DFT results

ωB97M-V/SMD//B3LYP-D4 run on rupture of the Si–N linkage upon OH⁻ attack on Si(NH2)2F–NHSiH3 (a molecular model of silicon nitride) in aqueous media, explicit solvation by 3 further H2O, 1 mol dm⁻³ etchant, by an associative mechanism (remark: this method missed its lab check; ωB97M-V's Si-N barriers are far below those from measured etch rates) finished: maximum Gibbs energy rise from the reactants or any minimum to a later transition state at 25 °C = 51.5 kJ/mol, lg(k/s⁻¹) per bond from Eyring theory at 25 °C and c(etchant) = 1 mol/L = 3.8, log10 k_Eyring (second order, per bond, k in L mol⁻¹ s⁻¹, dilute limit, 25 °C) = 3.8
ωB97M-V/SMD//B3LYP-D4 run on hydrolytic cleavage of the silicon–oxygen bond of the low-k organosilicate model compound Si(CH3)(OH)2-OSi(OH)3 by H3O⁺ in aqueous acid, 1 M etchant, 3 more waters treated explicitly, direct channel with no intermediate adduct, distinct from the lowest-lying path found (remark: this method missed its lab check; probably too high, as the hydronium must stay beside the bond) finished: maximum Gibbs energy rise from the reactants or any minimum to a later transition state at 25 °C = 98.3 kJ/mol
ωB97M-V/C-PCM//B3LYP-D4 run on the aqueous cleavage of the Si-C bond of SiF3-CH3 (a cluster model of a low-k organosilicate) by OH⁻, 3 further explicit waters, etchant at 1 mol/L, associative path (remark: this method missed its lab check) finished: maximum Gibbs energy rise from the reactants or any minimum to a later transition state at 25 °C = 135.6 kJ/mol, lg(k/s⁻¹) per bond from Eyring theory at 25 °C and c(etchant) = 1 mol/L = -11.0
r2SCAN-D4/SMD//B3LYP-D4 run on the aqueous cleavage of the Si-N bond of Si(NH2)2(OH)-N(SiH3)2 (a cluster model of silicon nitride) by water, 3 further explicit waters, in pure water, associative path (remark: this method missed its lab check; probably overstates the barrier, as another protonated group would leave first; ωB97M-V's Si-N barriers are far below those from measured etch rates) finished: Gibbs free energy barrier at 25 °C (largest rise from the reactants or any preceding minimum, including off-path minima) = 67.7 kJ/mol, log10 of the per-bond transition state theory rate in s⁻¹ at 25 °C in pure H2O = 0.9
PBE0-D3(BJ)/SMD//B3LYP-D4 run on reaction of the SiO2 model cluster Si(OH)3-OSi(OH)3 with OH⁻ and N(CH3)4⁺ in water that breaks the Si–O bond, 1 M pre-complexed etchant, +3 explicit H2O, associative route (remark: this method missed its lab check) finished: maximum Gibbs energy rise from the reactants or any minimum to a later transition state at 25 °C = 58.1 kJ/mol, log10 of the per-bond transition state theory rate in s⁻¹ at 25 °C with 1 M preformed etchant complex = 2.6
r2SCAN-D4/SMD//B3LYP-D4 run on attack of OH⁻ on Si(CH2SiH3)(OH)2-CH2SiH3 (a cluster representing SiC or SiCO) with Si–C cleavage in water, explicit solvation by 3 further H2O, 1 mol dm⁻³ etchant, by an associative mechanism (remark: this method missed its lab check) finished: maximum Gibbs energy rise from the reactants or any minimum to a later transition state at 25 °C = 114.4 kJ/mol, lg(k/s⁻¹) per bond from Eyring theory at 25 °C and c(etchant) = 1 mol/L = -7.3
LC-ωPBE-D3(BJ)/SMD//B3LYP-D4 run on aqueous cleavage of the In-O bond of In(OH)2(H2O)-OSn(OH)3 (a cluster model of an oxide of In, Ga, Zn or Sn, such as IGZO or ITO) by oxalic acid, 3 additional explicit H₂O, etchant at 1 mol L⁻¹, path starting with binding of the new group at the metal center (remark: this method missed its lab check; the metal has fewer neighbors than in many solids, so may react far more easily than its film; the metal may hold too few waters; ωB97M-V's barriers on metals are below measured ones; forms with a further bridge, which can be much lower, were left out) finished: maximum Gibbs energy rise from the reactants or any minimum to a later transition state at 25 °C = 50.4 kJ/mol, lg(k/s⁻¹) per bond from Eyring theory at 25 °C and c(etchant) = 1 mol/L = 4.0
PBE0-D3(BJ)/SMD//B3LYP-D4 run on aqueous cleavage of the Si-O bond of Si(OH)3-OAs(OH)2 (a cluster model of arsenic-doped oxide) by HF with H3O⁺, 1 M pre-complexed etchant, +3 explicit H2O, associative route (remark: this method missed its lab check) finished: maximum Gibbs energy rise from the reactants or any minimum to a later transition state at 25 °C = 52.6 kJ/mol, log10 of the per-bond transition state theory rate in s⁻¹ at 25 °C with 1 M preformed etchant complex = 3.6
ωB97M-V/SMD//B3LYP-D4 run on the aqueous cleavage of the Si-O bond of Si(OH)3-OB(OH)3⁻ (a cluster model of borosilicate glass) by OH⁻, 3 further explicit waters, etchant at 1 mol/L, an alternative to the lowest path found, associative path (remark: this method missed its lab check; continuum solvation is poor at so high a charge) finished: maximum Gibbs energy rise from the reactants or any minimum to a later transition state at 25 °C = 67.0 kJ/mol
r2SCAN-D4/SMD//B3LYP-D4 run on aqueous-phase acidic hydrolysis of the silicon–nitrogen bond by H3O⁺ in silicon nitride modeled as the Si(NH2)2F-NHSiH3 cluster, explicit solvation by 6 further H2O, 1 mol dm⁻³ etchant, by an associative mechanism (remark: this method missed its lab check; probably overstates the barrier, as another protonated group would leave first; ωB97M-V's Si-N barriers are far below those from measured etch rates) finished: maximum Gibbs energy rise from the reactants or any minimum to a later transition state at 25 °C = 26.3 kJ/mol, lg(k/s⁻¹) per bond from Eyring theory at 25 °C and c(etchant) = 1 mol/L = 8.2
PBE0-D3(BJ)/SMD//B3LYP-D4 run on wet-etch step in which H3PO4 in water breaks the Ga-P bond of the GaP cluster model GaCl2(H2O)-PH2, 3 additional explicit waters, etchant concentration 1 mol L⁻¹, via initial coordination of the entering ligand to the metal, not the lowest route located (remark: this method missed its lab check; the metal has fewer neighbors than in many solids, so may react far more easily than its film; the metal may hold too few waters; ωB97M-V's barriers on metals are below measured ones) finished: maximum Gibbs energy rise from the reactants or any minimum to a later transition state at 25 °C = 36.2 kJ/mol
ωB97M-V/SMD//B3LYP-D4 run on H2PO4⁻-assisted hydrolysis of the Si–N bond in Si(NH2)2F-NHSiH3 (a silicon nitride cluster model) in aqueous solution, explicit solvation by 3 further H2O, 1 mol dm⁻³ etchant, by an associative mechanism (remark: this method missed its lab check; ωB97M-V's Si-N barriers are far below those from measured etch rates) finished: maximum Gibbs energy rise from the reactants or any minimum to a later transition state at 25 °C = 37.9 kJ/mol, lg(k/s⁻¹) per bond from Eyring theory at 25 °C and c(etchant) = 1 mol/L = 6.2, log10 k_Eyring (second order, per bond, k in L mol⁻¹ s⁻¹, dilute limit, 25 °C) = 6.2
r2SCAN-D4/SMD//B3LYP-D4 run on Y–O bond cleavage in Y(OH)F(H2O)-OY(OH)2(H2O) (a cluster model of Y2O3) by F⁻ in aqueous solution, 3 additional explicit H₂O, etchant at 1 mol L⁻¹, path starting with binding of the new group at the metal center (remark: this method missed its lab check; the metal has fewer neighbors than in many solids, so may react far more easily than its film; the metal may hold too few waters; ωB97M-V's barriers on metals are below measured ones; forms with a further bridge, which can be much lower, were left out) finished: maximum Gibbs energy rise from the reactants or any minimum to a later transition state at 25 °C = 37.4 kJ/mol, lg(k/s⁻¹) per bond from Eyring theory at 25 °C and c(etchant) = 1 mol/L = 6.2
PBE0-D3(BJ)/SMD//B3LYP-D4 run on aqueous cleavage of the Si-N bond of Si(NH2)3-N(SiH3)2 (a cluster model of silicon nitride) by HO2⁻ (keeping its O-O bond), explicit solvation by 3 further H2O, 1 mol dm⁻³ etchant, by an associative mechanism (remark: this method missed its lab check; ωB97M-V's Si-N barriers are far below those from measured etch rates) finished: maximum Gibbs energy rise from the reactants or any minimum to a later transition state at 25 °C = 66.7 kJ/mol, lg(k/s⁻¹) per bond from Eyring theory at 25 °C and c(etchant) = 1 mol/L = 1.1
r2SCAN-D4/SMD//B3LYP-D4 run on aqueous-phase rupture of the Sn–O linkage by HBr in a tin-oxo photoresist modeled as the cluster Sn(CH3)(OH)2-OSn(OH)2CH3, 3 additional explicit water molecules, 1 M preassociated etchant, incoming ligand binds to the metal first (remark: this method missed its lab check; rough, as its top isn't a saddle; the metal has fewer neighbors than in many solids, so may react far more easily than its film; the metal may hold too few waters; ωB97M-V's barriers on metals are below measured ones; forms with a further bridge, which can be much lower, were left out) finished: maximum Gibbs energy rise from the reactants or any minimum to a later transition state at 25 °C = 45.1 kJ/mol, log10 of the per-bond transition state theory rate in s⁻¹ at 25 °C with 1 M preformed etchant complex = 4.9
LC-ωPBE-D3(BJ)/SMD//B3LYP-D4 run on oxidation reaction between H2O2(aq) and the germanium-silicon bond of Ge(OSiH3)(SiH3)2-SiH3 (cluster representation of SiGe with its native oxide on top), +3 explicit H₂O, c(etchant) = 1 mol/L, stepwise oxidation, alternative to the most favorable path found (remark: this method missed its lab check; ωB97M-V's barriers for Ge and SiGe are far above those from measured etch rates) finished: maximum Gibbs energy rise from the reactants or any minimum to a later transition state at 25 °C = 120.2 kJ/mol